Simulation summary

Mg4SbTe2Br in I-42m / r2SCAN+rVV10 / density 3.51 g/cm³ / energy relative to competing phases 101 meV per atom / cohesive energy Ec 2.96 eV per atom